DFT results

GGA-PBEsol run on AlN (Fm-3m) finished: static permittivity = 18; vs experimental value: AlN (phase not stated): static permittivity = 9 (gate dielectric)